Computed values

TiZrPb2O6 (Pmm2, no. 25), [001]–[100] shear strain: +3% by MACE-MPA-0+D3(BJ) (machine-learned potential) → strain energy Es 0.154 meV atom⁻¹, shearing stress (τ) 0.711 GPa
Ge5Sn3 (P3m1), -3.6% uniaxial strain along [0001] by BLYP+SOC (remark: doubtful) → strain energy Es 11.45 meV atom⁻¹
Ni2CoMn (Pmmm, no. 47), -1.6% (001) biaxial strain by MEAM (force field) (remark: not the ground state) → strain energy Es 5.929 meV atom⁻¹, mean biaxial stress (tension positive) -5.276 GPa
In2O3 (C2/m), +1% biaxial strain in the (100) plane by GGA-PBEsol → strain energy Es 1.829 meV atom⁻¹, mean biaxial stress (tension positive) 2.328 GPa
Cd3TeO6 (P2_1/c, no. 14), +2% (001) biaxial strain by GGA-PBEsol (remark: doubtful) → strain energy Es 5.746 meV atom⁻¹
MgNaAs (P4/nmm, no. 129), +2.4% biaxial strain parallel to (001), zero out-of-plane strain by GGA-PBE → strain energy Es 5.823 meV atom⁻¹, mean biaxial stress (tension positive) 1.741 GPa
ReTaSi (Ima2, no. 46), +1.5% (100) biaxial strain by PET-MAD-S 1.6 (machine-learned potential) → strain energy Es 5.692 meV atom⁻¹, mean biaxial stress (tension positive) 4.011 GPa
GaLiO2 (Pna2_1, no. 33), -0.5% [010] uniaxial strain by MACE-MPA-0+D3(BJ) (machine-learned potential) → strain energy Es 0.094 meV atom⁻¹, uniaxial stress (+ tensile, − compressive) -0.553 GPa